Simulation summary

polar Pca2₁ phase of ZrO2 with 3.12 cat.% Sr and compensating vacancies on 1.56% of O sites, (111) film, in-plane biaxial strain +1%, a single quasi-random Zr31SrO63 configuration
functional: DFT (r2SCAN)
remark: not checked against measurements
theoretical band-gap energy (counting any defect levels): 4.00 eV

zinc blende GaN with Ca on 8.33% of the cation sites and Ge on 8.33% of the cation sites, stress-free, one quasi-random Ga40Ca4Ge4N48 cell
functional: DFT (r2SCAN)
remark: the same calculation in HSE06 missed its lab check
theoretical band-gap energy (counting any defect levels): 1.56 eV

tetragonal (P42/nmc) Hf0.5Zr0.5O2:Cd with Cd at a cation-site fraction of 6.25% and compensating V_O at an O-site fraction of 3.12%, fully relaxed, single Hf15Zr15Cd2O62 SQS
functional: hybrid DFT (HSE06)
remark: not checked against measurements; the tetragonal cell is distorted, and is tetragonal only on average
theoretical band-gap energy (counting any defect levels): 5.19 eV

Pca2_1 Hf0.5Zr0.5O2:(Y,Ge) with 6.25% Y and 3.12% Ge on the cation sublattice and 1.56% charge-compensating V_O on the O sublattice, zero stress, single Zr15Hf14Y2GeO63 SQS cell, homogeneous polarization switching with polar and spacer layers interchanged
functional: HSE06 on r2SCAN+rVV10 geometries
theoretical band-gap energy (at the transition state): 5.25 eV

α-In2Se3/α-In2Se3 bilayer (top layer fourfold side up, bottom layer fourfold side down, stacking AbBcA BaCcB), under -1% biaxial strain, stacking listed bottom to top, anions in uppercase
functional: optB86b-vdW
remark: not checked against measurements; a layer's own planes slip at some shifts, so it may keep its form only by symmetry
theoretical band-gap energy: 0.55 eV

Al0.67Sc0.33N with 12.5% cation-site Hf doping compensated by 4.17% cation-site vacancies in the layered-hexagonal (h-BN-type) phase, layers held planar, fully relaxed, single Al24Sc16Hf6N48 SQS
functional: DFT (r2SCAN)
remark: the same calculation in HSE06 missed its lab check
theoretical band-gap energy (counting any defect levels): 1.64 eV

rutile TiO2, (001) film strained 25% of the way to the lattice of RuO2, space group P42/mnm
functional: DD-PBE0 on r2SCAN+rVV10 geometries
remark: not checked against measurements
theoretical band-gap energy: 3.00 eV

layered hexagonal (held flat) AlN with Zr on 18.8% of the cation sites and compensating vacancies on 6.25% of the cation sites, stress-free, one quasi-random Al36Zr9N48 cell
functional: DFT (PBEsol)
remark: the same calculation in HSE06 missed its lab check
theoretical band-gap energy (counting any defect levels): 1.70 eV

monoclinic (P21/c) HfO2 with Zr on 50% of the cation sites, stress-free, one quasi-random Hf16Zr16O64 cell
functional: DFT (LDA)
theoretical band-gap energy (counting any defect levels): 3.72 eV

sphalerite-type Al0.67Sc0.33N with Gd occupying 12.5% of the cation sublattice, fully relaxed, single Al26Sc16Gd6N48 SQS
functional: DFT (PBEsol)
remark: the same calculation in HSE06 missed its lab check; 4f levels left out
theoretical band-gap energy (counting any defect levels): 2.37 eV

rock-salt Al0.75Sc0.25N with 12.5% of the cations replaced by Zn and 4.17% of the N atoms removed for charge neutrality, fully relaxed, single Al30Sc12Zn6N46 SQS
functional: r2SCAN+rVV10
remark: the same calculation in HSE06 missed its lab check
theoretical band-gap energy (counting any defect levels): 1.32 eV

polar Pca2₁ phase of ZrO2 with 3.12 cat.% Ba and compensating vacancies on 1.56% of O sites, (111) film, in-plane biaxial strain 0%, a single quasi-random Zr31BaO63 configuration
functional: DFT (PBEsol)
remark: not checked against measurements
theoretical band-gap energy (counting any defect levels): 3.70 eV

wurtzite ZnO co-doped with Li (16.7% of cation sites) and B (16.7% of cation sites), fully relaxed, single Zn32Li8B8O48 SQS
functional: HSE06 on r2SCAN+rVV10 geometries
remark: this method missed its lab check
theoretical band-gap energy (counting any defect levels): 3.02 eV

Hf-substituted perovskite SrTiO3 (1 Hf on Ti sites per 4 formula units), P1 symmetry, relaxed to zero stress
functional: DD-PBE0 on r2SCAN+rVV10 geometries
remark: not checked against measurements; its symmetry isn't settled
theoretical band-gap energy: 3.74 eV

m-Hf0.5Zr0.5O2 (space group P21/c) with substitutional Gd at 3.12% of cation sites and F at 1.56% of anion sites, fully relaxed, single Zr16Hf15GdO63F SQS
functional: hybrid DFT (HSE06)
remark: not checked against measurements; 4f levels left out
theoretical band-gap energy (counting any defect levels): 5.47 eV

Gd-substituted wurtzite GaN (8.33% cation-site substitution), (0001) film, in-plane biaxial strain -2%, a single quasi-random Ga44Gd4N48 configuration, best (lowest) unconstrained path found for reversing P in 48 f.u.
functional: HSE06 on r2SCAN+rVV10 geometries
remark: 4f levels left out
theoretical band-gap energy (at the transition state): 3.10 eV

Y-substituted wurtzite GaN (8.33% cation-site substitution), (0001) film, in-plane biaxial strain -3%, a single quasi-random Ga44Y4N48 configuration
functional: DFT (LDA)
remark: the same calculation in HSE06 missed its lab check
theoretical band-gap energy (counting any defect levels): 2.19 eV

Ti-substituted Hf0.5Zr0.5O2 (monoclinic, P21/c) with a Ti cation fraction of 12.5%, fully relaxed, single Hf14Zr14Ti4O64 SQS
functional: hybrid DFT (HSE06)
remark: not checked against measurements
theoretical band-gap energy (counting any defect levels): 4.65 eV

tetragonal (P42/nmc) ZrO2:Fe with Fe at a cation-site fraction of 6.25% and compensating V_O at an O-site fraction of 1.56%, fully relaxed, single Zr30Fe2O63 SQS
functional: hybrid DFT (HSE06)
remark: not checked against measurements
theoretical band-gap energy (counting any defect levels): 4.02 eV

wurtzite AlN co-doped with Ca (4.17% of cation sites) and Ti (4.17% of cation sites), fully relaxed, single Al44Ca2Ti2N48 SQS
functional: DFT (LDA)
remark: the same calculation in HSE06 missed its lab check
theoretical band-gap energy (counting any defect levels): 2.63 eV

wurtzite ZnO with Sr on 25% of the cation sites, stress-free, one quasi-random Zn36Sr12O48 cell, uniform polarization reversal through the layered hexagonal structure
functional: HSE06 on r2SCAN+rVV10 geometries
theoretical band-gap energy (at the transition state): 2.96 eV

zinc blende AlN co-doped with 25% Ca and 25% Si on the cation sites, fully relaxed, single Al24Ca12Si12N48 SQS
functional: DFT (r2SCAN)
remark: the same calculation in HSE06 missed its lab check
theoretical band-gap energy (counting any defect levels): 2.24 eV

anatase-type TiO2 containing 1 interstitial H and 1 Ti-site Lu for every 8 formula units, lowest-energy configuration in the search, zero-stress geometry, symmetry Cm
functional: DD-PBE0 on r2SCAN+rVV10 geometries
remark: not checked against measurements; 4f levels left out
theoretical band-gap energy: 3.71 eV

Ca,Mo-codoped polar orthorhombic ZrO2 (Pca2₁) with 3.12% Ca and 3.12% Mo on the cation sites, fully relaxed, single Zr30CaMoO64 SQS
functional: hybrid DFT (HSE06)
remark: not checked against measurements
theoretical band-gap energy (counting any defect levels): 3.45 eV

P21/c Hf0.5Zr0.5O2 co-doped with 12.5% La and 6.25% Ti on the cation sublattice, charge-compensated by vacancies on 3.12% of O sites, fully relaxed, single Hf13Zr13La4Ti2O62 SQS
functional: DFT (LDA)
remark: not checked against measurements
theoretical band-gap energy (counting any defect levels): 2.93 eV

MoSe2/WSe2/WSe2 van der Waals heterostructure (bottom/middle/top) in the AbA/BaB/AbA configuration, stacking sequence read from the bottom up, capital letters denote anions, lattice-matched by strain
functional: rev-vdW-DF2
remark: not checked against measurements
theoretical band-gap energy: 1.06 eV

180° polarization domain wall on (11-20) in wurtzite-structure AlN, armchair 180° wall, a-lattice strained biaxially by +4%, ⊥ P_s
functional: HSE06 on r2SCAN+rVV10 geometries
remark: not checked against measurements; small changes of the gap are unreliable
theoretical band-gap energy (of a single domain, on the supercell's k-mesh): 4.79 eV
theoretical band-gap energy (with the walls, on the supercell's k-mesh): 4.69 eV
valence band maximum referenced to the monodomain VBM: 0.07 eV
conduction band edge relative to a single domain's: -0.03 eV

zinc blende Al0.75Sc0.25N with Hf on 18.8% of the cation sites and compensating vacancies on 6.25% of the cation sites, stress-free, one quasi-random Al24Sc12Hf9N48 cell
functional: HSE06 on r2SCAN+rVV10 geometries
remark: this method missed its lab check
theoretical band-gap energy (counting any defect levels): 2.56 eV

TiO2 (anatase, 8 f.u. cell, 1 Si in place of Ti), fully optimized at 0 GPa, P-42m space group
functional: DD-PBE0 on r2SCAN+rVV10 geometries
remark: not checked against measurements
theoretical band-gap energy: 3.23 eV

180-degree domain wall lying in the (110) plane of tetragonal BaTiO3, -3% in-plane biaxial strain, polar axis out of plane
functional: HSE06 on r2SCAN+rVV10 geometries
remark: not checked against measurements
theoretical band-gap energy (of a single domain, on the supercell's k-mesh): 3.48 eV
theoretical band-gap energy (with the walls, on the supercell's k-mesh): 3.46 eV
valence band maximum referenced to the monodomain VBM: 0.01 eV
conduction band edge relative to a single domain's: -0.02 eV

tantalum- and nitrogen-doped tetragonal ZrO2 (space group P42/nmc) with Ta on 3.12% of the cation sites and N on 1.56% of the anion sites, fully relaxed, single Zr31TaO63N SQS
functional: HSE06 on r2SCAN+rVV10 geometries
remark: not checked against measurements
theoretical band-gap energy (counting any defect levels): 5.10 eV

Pca21-phase ZrO2 with Mo on 6.25% and vacancies on 3.12% of the cation sites, the vacancies compensating the dopant charge, fully relaxed, single Zr29Mo2O64 SQS
functional: hybrid DFT (HSE06)
remark: not checked against measurements
theoretical band-gap energy (counting any defect levels): 3.41 eV